Calculations on Cs₃PtGe₄ (P4₂/mcm) with r²SCAN+rVV10 yield a spin polarization of the current (negative for minority spin) of 0.0 %, a square root of the Fermi-surface average of v_F² of 4.80 10⁵ m/s, a minimum directional plasma frequency of 0.43 eV, a resistivity–MFP product of 48.7 10⁻¹⁶ Ω m², a ρ × λ (best axis) of 16.9 10⁻¹⁶ Ω m² and a worst-axis ρλ product of 835.8 10⁻¹⁶ Ω m².

With DFT (r2SCAN), we obtain for alpha-B₂O₃ (P3₁21) (remark: with a line 97% as strong at 722 cm⁻¹) a position of the strongest Raman peak above 50 cm⁻¹ of 218 cm⁻¹.

Calculations on CsLiThSe₃ (Cmcm) with r²SCAN+rVV10 yield an average volume per atom of 31.1 A^3/atom.

Calculations on BaV₂O₆ (C2/m) with r²SCAN+rVV10 yield an average volume per atom of 13.4 A^3/atom.

With r²SCAN+rVV10, we obtain for Sn2SeI2 (R-3m) a total (electronic + ionic) dielectric constant of 94.3.

Calculations on BaIn₆ (Cmmm) with DFT (r2SCAN) yield an integrated solar absorptance A_sol of an optically flat surface of 25 %, a plasmonic FOM (−Re ε/Im ε) at 633 nm of 0.95, an optical reflectivity at a wavelength of 633 nm of 76 %, a daylight transmittance at a film thickness of 10 nm of 20 % and a reflectance contrast between polarisations at 633 nm of 11 points.

With DFT (r2SCAN), we obtain for Na₂LiAuTe₂ (Ibam) a heat of formation of -0.88 eV atom⁻¹.

With DFT-PBEsol, we obtain for LiPdCuBe (P4/nmm) a density ρ of 6.60 g/cm³ and a total density of states (TDOS) at EF of 0.27 per eV per atom.